Calculations on a Ni atom (in a molecule with no bond to the surface; bonded to 4 O) of intact adsorbed Ni(acac)2 on OH-terminated α-cristobalite SiO2(101) bearing 4.9 single Si–OH groups per square nanometer (surface coverage 0.61 nm⁻²) with r²SCAN+rVV10 yield a Ni-O bond length (min) of 1.82 Å, a longest Ni–O bond of 1.84 Å and a perpendicular height above the outermost heavy atom of the adsorbate-free substrate of 1.8 Å.